First-principles data

| formula | space group | system | method | average DOS within approximately ±0.4 eV of the Fermi level [states/eV per atom] |
|---|---|---|---|---|
| HfZrSe2Te2 | P3m1 | Ta substituting for Hf, 1 in 4 | GGA-PBEsol | 0.313 |